crystal; symmetry; method; result
Ba2Cd(BO3)2; C2/m; rev-vdW-DF2; "mass density 5.59 g cm⁻³; energy above the convex hull of competing phases -26 meV per atom"
BCl12Sc7; R3, No. 146; r2SCAN; incompressibility 33 GPa